Computed values

- CH3CH2OH(ads) → CH3CHOH(ads) + H(ads) on chd-precovered (1.9 nm⁻²) Ru(0001), 1.59 nm² cell, chd: 1,3-cyclohexadiene: harmonic transition-state theory on rev-vdW-DF2 (remark: this method missed its lab check on clean surfaces' barriers; any barrier to entering the layer is left out) log₁₀ of the reaction probability per gas-surface collision at 300 °C, without blocking by the layer -3.8
- NH3* dissociation to NH2* + H* on C6H6/Mo(321) with 1.2 C6H6 species/nm², 1.67 nm² cell: harmonic transition-state theory on rev-vdW-DF2 (remark: this method missed its lab check on clean surfaces' barriers; any barrier to entering the layer is left out) log₁₀ of the reaction probability per gas-surface collision at 300 °C, without blocking by the layer 0.0